First-principles data

We ran r2SCAN+rVV10 on an isolated (01-11)-oriented La2O3 film with 6 cation layers, taken from the hexagonal P-3m1 structure (2×1, each face 3 × (O → 2 F) per 55 Å² cell, cell for indices 3.9 × 3.9 × 6.1 Å) (remark: not checked against measurements) and found that its surface stress f along the 7.86 Å cell axis (f > 0 for tension) is -0.44 N/m, its transverse surface stress (90° to the 7.86 Å cell axis, tensile > 0) is 0.82 N/m and its surface shear stress magnitude along the 7.86 Å cell vector is 0.04 N/m.